Calculated properties

Within r2SCAN, a substitutional Cu impurity at the Ga site (CuGa) in alpha-Ga₂O₃ [#167] (charge q = 0, 2S = 2) is found to have a d(Cu–O) for the 3 closest O atoms of 1.97 angstrom, a spring constant along the Cu–O axis for each of the 3 nearest O atoms of 5.1 eV/Å², a copper–oxygen separation for the 4th to 6th closest neighbouring oxygen atoms of 2.04 angstrom and a radial spring constant between copper and the 4th to 6th closest oxygen atoms of 3.0 eV/Å².
Cu at an interstitial site (Cuᵢ) in rock-salt MgO (defect charge +2, spin magnetic moment 1 μB) was studied in HSE06 (remark: its small supercell probably lowers the symmetry), where its d(Cu–O) for the 2 closest O atoms equals 1.79 angstrom, its distance between Cu and its 3rd closest O neighbor equals 1.96 angstrom, its 4th shortest Cu–O interatomic distance equals 1.99 angstrom, its shortest Cu–Mg interatomic distance equals 2.17 angstrom, its Cu–Mg distance to the 2nd nearest Mg atom equals 2.19 angstrom and its Cu–Mg distance (3rd to 4th nearest Mg atoms) equals 2.32 angstrom.